Simulation summary

According to r2SCAN meta-GGA, CuSbO3F (space group P-1) (at 600 K) has a κph of 3.6 W m⁻¹ K⁻¹, an isotopically pure lattice thermal conductivity of 3.7 W m⁻¹ K⁻¹, a lattice thermal conductivity at a crystallite size of 100 nm of 2.9 W m⁻¹ K⁻¹, a lattice thermal diffusivity of 1.2 mm²/s, a volumetric heat capacity at constant volume of 3.17 MJ/(m³ K) and a Cv-weighted anharmonic phonon linewidth as % of frequency of 4.5.